First-principles data

- monoclinic hafnium(IV) oxide in P21/c, bromine substituting for oxygen, Wyckoff position 4e, coordinated by 3 Hf and 1 O at an average distance of 2.19 Å: DD-RSH-CAM nearest-neighbor Br-Hf distance (charge state +1) 2.49 Å, Δr(Br) from the lattice site, q = +1 0.80 Å, nearest-neighbor Br-Hf distance (charge state 0) 2.50 Å, Δr(Br) from the lattice site, q = 0 0.79 Å, nearest-neighbor Br-Hf distance (charge state -1) 2.44 Å, Δr(Br) from the lattice site, q = -1 1.13 Å
- ordered Hf0.5Zr0.5O2 in Cmmm, bromine substituting for oxygen, 4g site, 1 × Hf + 2 × Zr at avg. 2.10 Å: r2SCAN nearest-neighbor Br-Hf distance (charge state +1) 2.48 Å, Δr(Br) from the lattice site, q = +1 0.46 Å, nearest-neighbor Br-Hf distance (charge state 0) 2.48 Å, Δr(Br) from the lattice site, q = 0 0.36 Å